Computed values

| Formula | Symmetry | Case | Functional | Result |
|---|---|---|---|---|
| hexagonal Ba5Zn5In | P-6m2 | - | DFT (r2SCAN) | net magnetic moment μ 0.00 μB per atom |
| NaLaAgSi3 | Fmmm | dilute P solute | DFT (r2SCAN) | ΔH_sol(P) -0.83 eV; dissolution energy of phosphorus at saturation 0.73 eV; P-induced volume change per dopant atom -3.7 Å³; solution enthalpy difference (at saturation minus from the element) 1.56 eV |